crystal  symmetry  case  theory  remark  result
vdW heterobilayer with WSe2 as the bottom layer and H-WSTe as the top layer (S-W-Te, S at the interface) in AbA CbC registry  -  atomic planes listed from the bottom, A/B/C for anions, layers strained to share one in-plane unit cell  LDA  not checked against measurements  ΔE relative to AbA BaB stacking 20.73 meV per unit cell; van der Waals gap (distance between facing atomic planes) 3.011 Å; potential step ΔV (upper minus lower vacuum) 1271.7 mV; rigid-layer shear (C) mode frequency 13.0 cm-1; interlayer breathing frequency ωLB in the rigid-layer model 22.8 cm-1
amorphous 1:3:6 indium-gallium-zinc oxide  -  O atom (bonded to 1 Ga and 3 Zn; 2.38 Å from the defect) at an O vacancy (charge +2; the missing O was bonded to 1 Ga and 3 Zn; nearest metals Zn at 2.1 Å, Zn at 2.4 Å, Ga at 2.5 Å, Ga at 2.9 Å and Zn at 3.2 Å)  HSE06 on r2SCAN geometries  such values missed their lab check; a learned potential made the glass; the structure isn't a minimum in HSE06; includes a lasting rearrangement of the glass  electric quadrupole coupling constant C_Q of the O-17 nucleus 2.19 MHz
alpha-quartz SiO2  P3221  B on Si's site next to interstitial Cu, charge -1, spin 1/2, about C2 symmetry, nucleus: O with 2 Si at 1.60 to 1.71 Å, 2.57 Å from the atom with the most spin, mean of 2 alike  HSE06  this charge is never the stable one  PAW-sphere p spin population of the atom 0.112 electrons
gaseous Mn(MeCp)(CO)3  -  name: tricarbonyl(methylcyclopentadienyl)manganese  binary-encounter-Bethe (BEB) theory on Hartree-Fock orbitals with an ωB97M-V threshold  not checked against measurements; its ionization threshold is unsure; Hartree-Fock's electronic state may differ from DFT's  kiz (Maxwellian, Te = 2 eV) 9.3e-16 m³/s; kiz (Maxwellian, Te = 3 eV) 5.4e-15 m³/s; kiz (Maxwellian, Te = 5 eV) 2.9e-14 m³/s; kiz (Maxwellian, Te = 10 eV) 1.5e-13 m³/s
amorphous 2:1:1 indium-gallium-zinc oxide  -  O atom (bonded to 2 In and 2 Ga; 3.49 Å from the defect) at interstitial H (charge +1; as a hydroxyl; nearest metals Zn at 2.3 Å, Zn at 2.3 Å, In at 2.6 Å, Ga at 2.8 Å and In at 3.0 Å)  r2SCAN  such values missed their lab check; a learned potential made the glass  electric quadrupole coupling constant C_Q of the O-17 nucleus -2.97 MHz; asymmetry parameter of the nuclear quadrupole interaction 0.85
amorphous WO3 with 4.1 OH/nm² (model of the native oxide on W)  -  RuO4 adsorbed, 1.46 nm² slab cell, gas phase at 10 Pa  transition-state theory on ωB97M-V//r2SCAN+rVV10  not checked against measurements; one patch of a glass that a learned potential made  log₁₀ of the equilibrium fractional surface coverage of the undissociated molecule at 250 °C, reactions excluded -6.3
amorphous Si3N4 with 4.3 NH2 and 4.3 NH per nm²  -  RuO4 adsorbed on a full inhibitor layer of octylphosphonic acid (bound by OctPO3H2 + NH2* → PC8H18O3* + NH3; 4.3 per nm²), less one molecule per cell,, 1.16 nm² cell, gas at 10 Pa  transition-state theory on r2SCAN+rVV10  not checked against measurements; one patch of a glass that a learned potential made; the reference layer relaxed to a lower form; the slab has a lower form; with estimated vibrations  log₁₀ of the equilibrium fractional surface coverage of the undissociated molecule at 250 °C, reactions excluded -8.3
bare AlN(10-10)  -  C atom (in C4H12NSi; bonded to 3 H and Si; one of 2 alike) of reacted SiMe2(NMe2)2 (split into C4H12NSi (on Al and N) and C2H6N (on Al)), coverage 1.08 per nm²  r2SCAN ΔSCF on r2SCAN+rVV10 geometries  not checked against measurements; other products may be lower  C 1s CLS (ref.: C bonded to 3 H and 1 Si in BDMADMS gas) -0.55 eV; initial-state C 1s CLS (ref.: C bonded to 3 H and Si in gas-phase BDMADMS) 0.64 eV; final-state screening contribution to the C 1s core-level shift vs C bound to 3 H and one Si in gaseous bis(dimethylamino)dimethylsilane -1.19 eV
Al(CH3CH(CH2)CH3)F2 adsorbed on Al-terminated Al3Ti(110)  -  -  optB88-vdW//rev-vdW-DF2  the same calculation in rev-vdW-DF2 missed its lab check on binding energies  harmonic Gibbs free energy of adsorption at 10 Pa and 200 °C -0.66 eV; harmonic Gibbs free energy of adsorption at 10 Pa and 300 °C -0.38 eV; harmonic Gibbs free energy of adsorption at 10 Pa and 400 °C -0.10 eV
interface formed by two C54-structured TiSi2 (001) surfaces separated by a layer of carbon (11.9 atoms/nm²)  -  written from lowest layer to highest, close-packed rows running in the same direction, cell with a shortest and c longest  r2SCAN  this method missed its lab check; an idealized interface; the parted faces rebuild; a lower structure may exist  work of separation W_sep at the weakest plane 2.56 J/m^2
cubic diamond (carbon)  -  Zn_i, -1 charge state with 1 unpaired e⁻  PBEsol  from a small supercell, whose images affect the defect strongly  minimum principal value of the onsite force-constant tensor Φii of the zinc atom 31.9 eV/Å²; on-site force constant of Zn along the intermediate principal axis 37.1 eV/Å²; maximum principal value of the onsite force-constant tensor Φii of the zinc atom 51.2 eV/Å²
gas-phase release of a singly charged hydrogen cation from SiH3⁺ to form SiH2  -  -  ωB97M-V//ωB97X-D3(BJ)  not checked against measurements  ΔE_diss(0 K) 8.29 eV